First-principles data

SrSnSe2 (R-3m)
functional: MS-B86bl
computed smallest direct gap: 1.288 eV

tetragonal KLi$_{2}$F$_{3}$ (I4/mmm, no. 139)
functional: DD-r2SCANH
computed smallest direct gap: 13.16 eV

rhombohedral BaB$_{2}$TiO$_{6}$ (R$\bar{3}$, no. 148), fixed BaB$_{2}$HfO$_{6}$ cell
functional: HSE06
computed smallest direct gap: 3.924 eV

cubic ZrAuAl (F$\bar{4}$3m, no. 216)
functional: DD-r2SCANH
computed smallest direct gap: 0.889 eV